First-principles data

At the HISS level, the AsIn₄P₂Sb (112̄0) surface (space group P3m1) (8.6 Å thick film) shows an ionisation energy of 5.6 eV.

At the DFT (LDA) level, the ordered AlP₀.₅As₀.₅ (1 0 0) surface (space group Pmn2₁) (5.9 Å thick film) shows an ionisation energy of 5.8 eV.

According to DFT (r2SCAN), the Sb₂Zn (0 0 1) surface (space group P2₁/c) (8.6 Å thick film) has an ionisation energy of 4.7 eV.

At the hybrid DFT (HSE06) level, the (11-20) surface of HgZnSeTe (space group P3m1) (10.7 Å film) shows an ionisation energy of 5.6 eV.